First-principles data

- Hf2PdCu2 (P4/mbm), Ag substituting for Pd, 1 in 6: DFT-PBEsol substitution energy 1.01 eV